Simulation summary

GaHMn₃ (P4mm), element: H by r²SCAN -> energy above hull (E_hull) of the H-free host framework 28 meV atom⁻¹